formula & symmetry & system & method & remark & result \\
\hline
Ba$_5$B$_4$O$_{10}$F$_2$ & C2/c & Be$_{\mathrm{B}}$ center (site 2 of 2), 1 of 8 replaced & DFT-HSE06 & doubtful: the cells may differ in a second way, such as a distortion that only some of them made, so their differences needn't come from the stated change & average distance from the dopant site to its 3 nearest neighbors 1.599 Å \\
SnFeLa$_{2}$O$_{6}$ & R$\bar{3}$, #148 & zirconium atom occupying a lanthanum lattice site ($\mathrm{Zr_{La}}$), substitution level 1/6 & DFT-r2SCAN & not the ground state & average distance from the dopant site to its 3 nearest neighbors 2.008 Å; relative variation of the volume per atom 0.846 % \\
In$_5$Ga$_3$Se$_8$ & Pm & S$_{\mathrm{Se}}$ center (site 8 of 8), doped with 6.25% sulfur & r2SCAN+D3(BJ) & - & average distance from the dopant site to its 3 nearest neighbors 2.520 Å \\
titanium disulfide & - & Bi$_{\mathrm{S}}$ center in a sheet, 1 of 24 replaced & DFT-r2SCAN & doubtful: the cells may differ in a second way, such as a distortion that only some of them made, so their differences needn't come from the stated change & average distance from the dopant site to its 3 nearest neighbors 2.802 Å \\
alpha-As2Te3 & C2/m & Zr substituting for Te (site 1 of 3), 1 in 18 & r2SCAN+rVV10 & - & average distance from the dopant site to its 3 nearest neighbors 2.852 Å; relative variation of the volume per atom -2.531 % \\
SrCu$_7$O$_{12}$ & Im$\bar{3}$ & C$_{\mathrm{O}}$ center, 1 of 24 replaced & DFT-r2SCAN & - & average distance from the dopant site to its 3 nearest neighbors 1.749 Å; relative variation of the volume per atom 3.156 % \\
HfAuIn & P$\bar{6}$m2 & Ni$_{\mathrm{Au}}$ center, 1 of 12 replaced & DFT-r2SCAN & - & average distance from the dopant site to its 3 nearest neighbors 2.554 Å \\
In$_2$SeS & P2/m & I$_{\mathrm{S}}$ center, 1 of 8 replaced & r2SCAN+D3(BJ) & - & average distance from the dopant site to its 3 nearest neighbors 3.060 Å; relative variation of the volume per atom -0.537 % \\
K$_2$Zn$_3$O$_4$ & C2/c & F$_{\mathrm{O}}$ center (site 1 of 2), 1 of 16 replaced & DFT-r2SCAN & doubtful: the result may have an error that comes from the set-up or the analysis & average distance from the dopant site to its 3 nearest neighbors 2.317 Å \\
FeZnO$_3$ & R$\bar{3}$ & Cd$_{\mathrm{Zn}}$ center, 1 of 8 replaced & DFT-r2SCAN & doubtful: the cells may differ in a second way, such as a distortion that only some of them made, so their differences needn't come from the stated change & average distance from the dopant site to its 3 nearest neighbors 2.178 Å \\
Hf$_4$GaSnN$_2$ & P$\bar{6}$m2 & Ta$_{\mathrm{Hf}}$ center (site 2 of 2), 1 of 16 replaced & DFT-r2SCAN & doubtful & average distance from the dopant site to its 3 nearest neighbors 2.204 Å \\
MgZnGa & P$\bar{6}$m2 & In$_{\mathrm{Zn}}$ center, 1 of 12 replaced & DFT-r2SCAN & doubtful: the cell's symmetry or starting geometry may have kept it from a lower structure & average distance from the dopant site to its 3 nearest neighbors 2.636 Å \\
AuGa$_5$Te$_8$ & P$\bar{4}$2m & Bi$_{\mathrm{Te}}$ center (next to 1 Au and 2 Ga), doped with 6.25% bismuth & DFT-r2SCAN & doubtful: the k-mesh, or the interpolation on it, may be too coarse & average distance from the dopant site to its 3 nearest neighbors 2.728 Å \\
SbAsS3 & Pnma & Pb substituting for Sb, 1 in 8 & r2SCAN+D3(BJ) & - & average distance from the dopant site to its 3 nearest neighbors 2.846 Å \\
Ge4Sb4S5Te5 & Cm & As substituting for S (site 3 of 5), 20% As & rVV10 & - & average distance from the dopant site to its 3 nearest neighbors 2.579 Å; relative variation of the volume per atom 1.303 % \\
LaCuS$_2$ & P2$_1$/c & I$_{\mathrm{S}}$ center (3-fold site), 1 of 16 replaced & DFT-r2SCAN & doubtful: the result may have an error that comes from the set-up or the analysis & average distance from the dopant site to its 3 nearest neighbors 2.982 Å \\